First-principles data

Cd₂SSe in C2/m; WC; cell volume per atom: 20.9 A^3/atom